Computed values

Calculations on N2H4 adsorbed on a free monolayer of WSe2 (coverage 0.66 per nm², intact) with r2SCAN+rVV10 yield a surface deformation energy of 0.00 eV, an adsorbate contribution to the deformation energy of -0.01 eV, an adsorbate-slab interaction energy, excluding deformation energies of -0.26 eV, a change in nonlocal dispersion energy on adsorption of -0.15 eV, a change in zero-point energy upon adsorption of 0.01 eV and a highest harmonic wavenumber of the adsorbate of 3544 cm-1.
With r2SCAN meta-GGA, we obtain for an In atom (bonded to 5 O; 2.69 Å from the defect) at interstitial H (charge +1; as a hydroxyl; nearest metals Ga at 2.4 Å, In at 2.7 Å, In at 2.7 Å, Ga at 3.0 Å and Zn at 3.3 Å) in amorphous oxide with a metal composition of In:Ga:Zn = 1:3:2 (remark: such values missed their lab check, which had only other elements; a learned potential made the glass) a ¹¹⁵In NQCC (C_Q) of 157 MHz and an EFG asymmetry parameter η of 0.71.
With LAK on r2SCAN geometries, we obtain for an O atom (bonded to 1 In, 1 Ga and 1 Zn at 1.81 to 2.06 Å) in amorphous oxide with a metal composition of In:Ga:Zn = 2:1:1 (defect-free, quenched sample 2) (remark: such values missed their lab check; a learned potential made the glass) an electric quadrupole coupling constant C_Q of the O-17 nucleus of 3.73 MHz.
With DD-PBE0 on HSE06 geometries, we obtain for Fe_i in alpha-alumina (charge -1, spin 1/2, about C1 symmetry, nucleus: O with 3 Al at 1.73 to 1.87 Å, 2.77 Å from the atom with the most spin) (remark: this charge is never the stable one; the sign means little, as η is near 1) an electric quadrupole interaction constant eQV_zz/h of O-17 of 1.86 MHz.
Calculations on the reaction SbH3(g) → SbH2* + H* (dissociative adsorption) at neighbouring atoms of two dimers in one row (bare Si and bare Si) on clean Si(001)-(2×1) (2.36 nm² cell) with HSE06-D3(BJ)//r2SCAN+rVV10 (remark: not checked against measurements; a state with two lone dangling bonds may have a lower, spin-polarized form) yield a reaction energy from separated reactants to product of -2.61 eV.
Calculations on an In atom (neighbours O at 2.08, 2.14, 2.17, 2.21, 2.27 and 2.31 Å; nearest metal In at 3.21 Å; 4.69 Å from the defect) at an O vacancy (charge +1; the missing O was bonded to 4 In; nearest metals In at 2.2 Å, In at 2.2 Å, In at 2.3 Å, In at 2.3 Å and In at 3.4 Å) in amorphous oxide with a metal composition of In:Ga:Zn = 10:1:1 with LAK on r2SCAN geometries (remark: a learned potential made the glass; it may ionize in a larger cell; this form is never the stable one in HSE06) yield a s-like net spin within the atom's PAW radius of 0.005 electrons, a p-projected spin density integrated over the atomic PAW sphere of 0.003 electrons and a local d spin magnetization in the PAW sphere of 0.001 electrons.
With transition-state theory on r2SCAN+rVV10, we obtain for one adsorbed Cu atom at an A-type step (square, {100}-like step face) on Cu(111) (remark: this method missed its lab check on barriers; only a scale, as the barrier is under 3 kT) a Γ_hop per path on the terrace at 25 °C of 1.6e+11 s⁻¹, a Γ_hop per path on the terrace at 100 °C of 2.6e+11 s⁻¹, a Γ_hop per path on the terrace at 250 °C of 4.6e+11 s⁻¹ and a Γ_hop per path on the terrace at 400 °C of 6.4e+11 s⁻¹.
With rev-vdW-DF2, we obtain for MoF5* → MoF4* + F* on Mo(110) precovered with 23.2 B/nm² (1.12 nm² cell) (remark: the saddle has no imaginary mode on a rigid slab) a TS Mo···F distance (bond cleavage) of 3.05 Å, a net adsorbate charge at the transition state from Bader analysis of -1.02 e and a zero-point vibrational energy correction to the forward reaction barrier of -0.02 eV.
Calculations on the gas-phase dissociative ionization e⁻ + Bi(OtBu)3 → Bi(OtBu)2 + OtBu⁺ (rearranged) + 2 e⁻ with B2GP-PLYP-D3(BJ)//ωB97X-D3(BJ) (remark: not checked against measurements) yield a thermodynamic energy threshold E_thr at 0 K of 8.75 eV.
Calculations on F⁻ formation from gaseous AlF3 by electron-induced ion-pair dissociation, leaving AlF2⁺ with PBE0-D3(BJ)//ωB97X-D3(BJ) (remark: not checked against measurements) yield a thermodynamic energy threshold E_thr at 0 K of 11.94 eV.
Calculations on an O atom (bonded to 1 In and 2 Ga at 1.87 to 2.07 Å) in low-density amorphous InGaZnO4 (5.53 g/cm³) (defect-free, quenched sample 5) with r2SCAN meta-GGA (remark: such values missed their lab check; a learned potential made the glass) yield an electric quadrupole coupling constant C_Q of the O-17 nucleus of 5.28 MHz and an EFG asymmetry parameter η of 0.23.
With r2SCAN+rVV10, we obtain for monoclinic (P21/c) Hf0.5Zr0.5O2 with Sc on 12.5% of the cation sites and Ta on 12.5% of the cation sites (stress-free, one quasi-random Hf12Zr12Sc4Ta4O64 cell) an average Born effective charge of Sc of 3.97 e, an average Born effective charge of Hf of 5.21 e, an average Born effective charge of Zr of 5.28 e, an average Born effective charge of Ta of 6.24 e and an average Born effective charge of O of -2.60 e.
With r2SCAN meta-GGA, we obtain for LiNbO3 (lithium niobate) in R3c, no. 161 (LiNbO3-type structure, in tension along [10-11], other stresses relaxed) (remark: past the first instability in r2SCAN) an ε_trans (⊥ load, ⊥ [-12-10]) at ε_axial = +9.4% of -1.9 %.
With rev-vdW-DF2//r2SCAN+rVV10, we obtain for the reaction Ti(acac)3* + F* → Ti vacancy + TiF(acac)3(g) at a top Ti atom (originally bonded to 4 O and 2 F) on fluorinated anatase TiO2(101) at 10.3 F/nm² (1.16 nm² cell) (remark: not checked against measurements; a state may be metastable; crowded by its periodic images) a desorption energy (E_des) of the etch product of 2.81 eV.
With r2SCAN meta-GGA, we obtain for C_N–O_N in AlN (aluminum nitride) (charge 0, atom: C with 4 Al at 1.88 to 1.90 Å, part of the defect) a ground-state q_Bader(C) of -2.93 e.
Calculations on one Al atom on a suspended 1H-MoS2 monolayer having a single upper-face S vacancy, with 4% biaxial tensile strain with r2SCAN+rVV10 (remark: not checked against measurements) yield a crossing barrier from the upper face to the lower face, with the landed adatom as initial state of 2.45 eV and an energy barrier for penetration through the sheet from below, measured from the landing site of 1.63 eV.